Formula; Space group; System; Method; Result
Sr2ZrTaO6; Fm-3m, No. 225; -; MACE-MPA-0 (machine-learned potential); "Voigt–Reuss–Hill shear modulus 71.29 GPa; Young's modulus E in the Hill approximation 186.2 GPa; stiffness matrix element C11 305.5 GPa; stiffness matrix element C12 86.68 GPa; stiffness matrix element C44 53.16 GPa; Poisson's ratio (Voigt–Reuss–Hill average) 0.306"
PbZrN2; R-3m, No. 166; constrained to the CaZrN2 lattice; r2SCAN; "Voigt–Reuss–Hill shear modulus 124.7 GPa; Young's modulus E in the Hill approximation 321.4 GPa; stiffness matrix element C11 409.0 GPa; stiffness matrix element C12 140.1 GPa; stiffness matrix element C13 191.4 GPa"
MgGa2SiN4; Pmm2, No. 25; -; PET-OMAD-S (machine-learned potential); "Voigt–Reuss–Hill shear modulus 91.92 GPa; Young's modulus E in the Hill approximation 233.8 GPa; Poisson's ratio (Voigt–Reuss–Hill average) 0.272; longitudinal acoustic velocity (polycrystalline average) 7.955 km/s; polycrystalline transverse sound velocity 4.455 km/s; Debye temperature derived from elastic moduli 661.6 K"
ordered Ge0.875Si0.125; P-43m, No. 215; -; PBEsol; "Voigt–Reuss–Hill shear modulus 49.26 GPa; Young's modulus E in the Hill approximation 120.3 GPa; stiffness matrix element C11 120.8 GPa; stiffness matrix element C12 47.55 GPa; stiffness matrix element C44 60.08 GPa"